First-principles data

a single Ir adatom at a B-type step on Ir(111) with 50% Zn in the edge row, at every other site was studied in transition-state theory on r2SCAN+rVV10 (remark: this method missed its lab check on barriers; the adatom is metastable, as it's lower once it enters or rearranges the surface; the added element's arrangement is assumed), where its single-path rate of adatom descent at the step via the hopping mechanism at 25 °C equals 1.8e-07 s⁻¹, its single-path rate of adatom descent at the step via the hopping mechanism at 100 °C equals 0.0012 s⁻¹, its single-path rate of adatom descent at the step via the hopping mechanism at 250 °C equals 27 s⁻¹ and its single-path rate of adatom descent at the step via the hopping mechanism at 400 °C equals 7000 s⁻¹.
an isolated ruthenium adatom at an A step on Ru(0001) was studied in transition-state theory on PBEsol (remark: the same calculation in r2SCAN+rVV10 missed its lab check on barriers), where its single-path rate of adatom descent at the step via the hopping mechanism at 25 °C equals 1.7e-06 s⁻¹, its single-path rate of adatom descent at the step via the hopping mechanism at 100 °C equals 0.0080 s⁻¹, its single-path rate of adatom descent at the step via the hopping mechanism at 250 °C equals 120 s⁻¹ and its single-path rate of adatom descent at the step via the hopping mechanism at 400 °C equals 26000 s⁻¹.
Within transition-state theory on RPBE with r2SCAN+rVV10's prefactor, a single Cu adatom at an A-type step on Cu(111) with Mg in every other edge site (remark: the same calculation in r2SCAN+rVV10 missed its lab check on barriers; the adatom is metastable, as it's lower once it enters or rearranges the surface; the added element's arrangement is assumed) is found to have a single-path rate of adatom descent at the step via the hopping mechanism at 25 °C of 97000 s⁻¹, a single-path rate of adatom descent at the step via the hopping mechanism at 100 °C of 3.9e+06 s⁻¹, a single-path rate of adatom descent at the step via the hopping mechanism at 250 °C of 2.7e+08 s⁻¹ and a single-path rate of adatom descent at the step via the hopping mechanism at 400 °C of 2.8e+09 s⁻¹.
Within transition-state theory on PBEsol with r2SCAN+rVV10's prefactor, a single Cu adatom at a close-packed step on the Mo(110) surface (remark: the same calculation in r2SCAN+rVV10 missed its lab check on barriers) is found to have a single-path rate of adatom descent at the step via the hopping mechanism at 25 °C of 400 s⁻¹, a single-path rate of adatom descent at the step via the hopping mechanism at 100 °C of 33000 s⁻¹, a single-path rate of adatom descent at the step via the hopping mechanism at 250 °C of 5e+06 s⁻¹ and a single-path rate of adatom descent at the step via the hopping mechanism at 400 °C of 8e+07 s⁻¹.